{"formula": "rutile SnO2", "sg": "P42/mnm", "case": "F atom occupying an O lattice site complexed with an In atom occupying a Sn lattice site, charge +1, spin 1/2, about Cs symmetry, nucleus: Sn with 6 O at 2.01 to 2.18 Å, 2.18 Å from the atom with the most spin", "xc": "HSE06", "remark": "the isotropic part lacks core polarization", "isotropic ¹¹⁹Sn hyperfine coupling a [MHz]": 107, "axial ¹¹⁹Sn hyperfine coupling b (A∥ = a + 2b) [MHz]": 5.61}